When Ca2MgSnS4 in P4/mmm is calculated with vdW-DF-cx, the formation energy is -1.60 eV atom⁻¹. When orthorhombic Mg2S4Si in Pnma is calculated with r2SCAN meta-GGA, the formation energy is -1.22 eV atom⁻¹. We ran r2SCAN meta-GGA on Nb2WOs5 in Cmmm and found that its formation energy is -0.08 eV atom⁻¹. When trigonal C4GeTa4V in P3m1 (non-spin-polarized) is calculated with r2SCAN meta-GGA, the formation energy is -0.61 eV atom⁻¹. When Hf3Te2 in I4/mmm is calculated with r2SCAN+D4, the formation energy is -0.70 eV atom⁻¹. When tetragonal NbPbTi2 in P4_2/mmc is calculated with r2SCAN meta-GGA, the formation energy is -0.07 eV atom⁻¹. When orthorhombic CsI3Sn in Cmcm (non-spin-polarized) is calculated with r2SCAN+rVV10, the formation energy is -1.06 eV atom⁻¹. We ran r2SCAN meta-GGA on hexagonal GeRe3Si2Ti3 in P-62m and found that its formation energy is -0.63 eV atom⁻¹. We ran r2SCAN meta-GGA on CsOH in Cmc21 and found that its formation energy is -1.41 eV atom⁻¹. Experimentally, CsOH (II) has a formation enthalpy of -407 kJ/mol. We ran r2SCAN meta-GGA on monoclinic CrF3Na in C2/c and found that its formation energy is -2.80 eV atom⁻¹. We ran r2SCAN+rVV10 on trigonal AsO6SbTl2 in P-31c and found that its formation energy is -1.34 eV atom⁻¹. When tetragonal CeCrF6 in I4/m is calculated with r2SCAN meta-GGA, the formation energy is -3.70 eV atom⁻¹. When cubic CrO6RaSbSr in F-43m is calculated with r2SCAN meta-GGA, the formation energy is -2.45 eV atom⁻¹. When rhombohedral BiF6K in R-3 is calculated with DFT (PBE), the formation energy is -2.21 eV atom⁻¹. When cubic GePtS in P2_13 is calculated with r2SCAN meta-GGA, the formation energy is -0.66 eV atom⁻¹. We ran r2SCAN0 on cubic CaF6Ge in Fm-3m and found that its formation energy is -3.40 eV atom⁻¹. When trigonal LiN2U in P-3m1 is calculated with r2SCAN meta-GGA, the formation energy is -1.30 eV atom⁻¹. We ran r2SCAN meta-GGA on hexagonal GaSmZn in P6_3/mmc and found that its formation energy is -0.65 eV atom⁻¹. We ran r2SCAN+U on NiCoFe4O8 in C2/m and found that its formation energy is -1.60 eV atom⁻¹. When trigonal GeNa2O6Te in P-31c is calculated with HSE06 hybrid DFT, the formation energy is -1.55 eV atom⁻¹. We ran r2SCAN meta-GGA on orthorhombic Li5S4Sc in P222_1 (non-spin-polarized) and found that its formation energy is -1.62 eV atom⁻¹. When Ag2UCl6 in P321 is calculated with r2SCAN+rVV10, the formation energy is -1.47 eV atom⁻¹. When cubic F6MnNi in Fm-3m is calculated with DFT (PBE), the formation energy is -2.09 eV atom⁻¹. When orthorhombic Cs2KP in Pmmn is calculated with r2SCAN+rVV10, the formation energy is -0.29 eV atom⁻¹.